First-principles data

| compound | symmetry | system | functional | lowest zone-center optical phonon frequency (negative if imaginary) [1/cm] |
|---|---|---|---|---|
| titanium orthosilicate | C2, #5 | - | rigid-ion Morse (force field) | 13.69 |
| CdSiN2 | P3m1, #156 | fixed ZnSiN2 cell | PET-OMAD-S (machine-learned potential) | 99.58 |